First-principles data

α-cristobalite SiO₂(101) with single silanols (one OH per surface Si) at 4.9 per nm², reaction O-H* + Ni(dmamp)2 → O-Ni(dmamp)* + Hdmamp (first ligand exchange; dmamp = 1-dimethylamino-2-methyl-2-propoxo), 1.63 nm² cell by r2SCAN+rVV10 => Bader net atomic charge on the reacting H atom, transition state 0.62 e, Bader net atomic charge on the reacting Ni atom, transition state 1.22 e, Bader net atomic charge on the reacting N atom, transition state -1.04 e
(0001) surface of β-Si₃N₄ covered with NH₂ (6.0 nm⁻²) and NH (6.0 nm⁻²), reaction N-H* + Ti(OMe)4 → N-Ti(OMe)3* + MeOH (first ligand exchange), 1.50 nm² cell by r2SCAN+rVV10 (remark: charges from the smooth valence density) => Bader atomic charge on the reacting H centre at the saddle point 0.56 e, Bader atomic charge on the reacting Ti centre at the saddle point 2.24 e, Bader atomic charge on the reacting O centre at the saddle point -1.22 e